| formula | space group | theory | result | observed |
|---|---|---|---|---|
| tetragonal As3CsMn4 | P4/mmm, #123 | r²SCAN | conduction-band effective mass parallel to the ab plane 1.1 mₑ; electron effective mass me* along the c direction 2.6 mₑ | - |
| tetragonal Bi2ClO4Tb | P4/mmm, #123 | r²SCAN | conduction-band effective mass parallel to the ab plane 0.25 mₑ; electron effective mass me* along the c direction 0.46 mₑ | - |
| trigonal IIrKO6 | P312, #149 | r²SCAN | conduction-band effective mass parallel to the ab plane 5.0 mₑ | - |
| Cu2FeO2(BO3) | P21/c | r2SCAN+U | electron effective mass at 15° from c* 8.0 mₑ; me* at 15° from a 38 mₑ | - |
| monoclinic Cs3La2S6Tb | C2/m, #12 | r2SCAN+rVV10 | electron effective mass me* along the b direction 0.53 mₑ; me* at 8° from a 0.54 mₑ; electron effective mass at 8° from c* 0.60 mₑ | - |
| orthorhombic Br3CsInRb | Cmmm, #65 | r2SCAN+rVV10 | electron effective mass me* along the c direction 0.47 mₑ; effective mass of electrons along the crystallographic a axis 0.60 mₑ | - |
| Ga2PaCl8 | C2/m | r2SCAN+rVV10 | electron effective mass me* along the c direction 4.2 mₑ | - |
| Sb2Se3 | Fdd2 | r2SCAN+rVV10 | electron effective mass me* along the b direction 0.056 mₑ; effective mass of electrons along the crystallographic a axis 0.71 mₑ; electron effective mass me* along the c direction 0.97 mₑ | Sb2Se3 (Pnma): electron mass 2.2 m_e |
| trigonal Br6GaTlU | P-31c, #163 | r2SCAN+U | conduction-band effective mass parallel to the ab plane 33 mₑ; electron effective mass me* along the c direction 19 mₑ | - |
| orthorhombic Al2Cl8Cr | Pca2_1, #29 | r2SCAN+U+rVV10 | electron effective mass me* along the c direction 14 mₑ; effective mass of electrons along the crystallographic a axis 43 mₑ | - |
| triclinic MnO8S2Tl | P-1, #2 | r2SCAN+U | me* at 3° from a 5.8 mₑ | - |
| trigonal Br7SeTa3 | P3m1, #156 | r2SCAN+rVV10 | conduction-band effective mass parallel to the ab plane 7.5 mₑ; electron effective mass me* along the c direction 1.2 mₑ | - |
| tetragonal LiNSr | P4_2/mmc, #131 | r²SCAN | conduction-band effective mass parallel to the ab plane 0.33 mₑ; electron effective mass me* along the c direction 0.22 mₑ | - |
| monoclinic MnSe3Ti | P2_1/m, #11 | r2SCAN+rVV10 | electron effective mass me* along the b direction 0.56 mₑ; electron effective mass me* along the c direction 1.7 mₑ; me* (⊥ bc) 33 mₑ | - |
| rhombohedral F6GaK2Tl | R-3, #148 | r²SCAN | conduction-band effective mass parallel to the ab plane 0.97 mₑ; electron effective mass me* along the c direction 2.0 mₑ | - |
| monoclinic C2H12FN6O3P | Cm, #8 | r2SCAN+rVV10 | electron effective mass me* along the b direction 0.97 mₑ; me* at 3° from a 0.98 mₑ; electron effective mass at 3° from c* 1.2 mₑ | - |
| rhombohedral O7P2PbTl2 | R32, #155 | r²SCAN | conduction-band effective mass parallel to the ab plane 0.45 mₑ | - |
| trigonal AgBr6NaPu | P-31c, #163 | r2SCAN+rVV10 | conduction-band effective mass parallel to the ab plane 23 mₑ; electron effective mass me* along the c direction 4.3 mₑ | - |
| hexagonal Bi4O13Si3Sr | P6_3, #173 | r²SCAN | conduction-band effective mass parallel to the ab plane 3.0 mₑ; electron effective mass me* along the c direction 1.4 mₑ | - |
| BaLaCuS3 | Pnma | r2SCAN+rVV10 | electron effective mass me* along the b direction 0.41 mₑ; effective mass of electrons along the crystallographic a axis 0.95 mₑ; electron effective mass me* along the c direction 0.96 mₑ | - |
| monoclinic AgAuCl6 | C2/m, #12 | r2SCAN+rVV10 | effective mass of electrons along the crystallographic a axis 0.22 mₑ; conduction-band effective mass normal to the (001) plane 17 mₑ; electron effective mass me* along the b direction 24 mₑ | - |
| monoclinic MgMnO7P2 | C2, #5 | r2SCAN+U | me* at 13° from a 0.52 mₑ; electron effective mass me* along the b direction 0.57 mₑ; electron effective mass at 13° from c* 0.61 mₑ | - |
| C7H4BClF3KO | P21/c | r2SCAN+rVV10 | electron effective mass me* along the b direction 11 mₑ; electron effective mass me* along the c direction 16 mₑ | - |
| monoclinic Cu2O8Pd3 | C2/m, #12 | r²SCAN | electron effective mass me* along the b direction 1.5 mₑ; conduction-band effective mass at 22° from [101] 2.6 mₑ; conduction-band effective mass at 11° from [10−1] 27 mₑ | - |
| orthorhombic Ba2O4U | Pbam, #55 | r2SCAN+U | electron effective mass me* along the c direction 0.43 mₑ; electron effective mass me* along the b direction 1.0 mₑ; effective mass of electrons along the crystallographic a axis 1.1 mₑ | - |
| monoclinic Li3Mn2S6Ta | C2/m, #12 | r²SCAN | me* at 2° from a 0.69 mₑ; electron effective mass me* along the b direction 0.89 mₑ; electron effective mass at 2° from c* 2.2 mₑ | - |
| C7H12AgNO3S | C2 | r2SCAN+rVV10 | electron effective mass me* along the b direction 1.5 mₑ; effective mass of electrons along the crystallographic a axis 2.3 mₑ | - |
| monoclinic H10N6P2S | P2_1/c, #14 | r2SCAN+rVV10 | electron effective mass at 10° from c* 0.46 mₑ; electron effective mass me* along the b direction 0.47 mₑ; me* at 10° from a 0.51 mₑ | - |
| BaTa6O16 | Amm2 | r²SCAN | effective mass of electrons along the crystallographic a axis 0.37 mₑ; electron effective mass me* along the b direction 0.91 mₑ; electron effective mass me* along the c direction 3.5 mₑ | - |
| monoclinic C12H14Cl2O4 | C2/c, #15 | r2SCAN+rVV10 | electron effective mass me* along the c direction 3.6 mₑ | - |
| tetragonal CdF4RbTl | I4mm, #107 | r²SCAN | conduction-band effective mass parallel to the ab plane 0.65 mₑ; electron effective mass me* along the c direction 0.51 mₑ | - |
| monoclinic C6H6BrNO2 | P2_1/c, #14 | r2SCAN+rVV10 | electron effective mass me* along the b direction 7.1 mₑ; me* at 11° from a 8.5 mₑ; electron effective mass at 11° from c* 19 mₑ | - |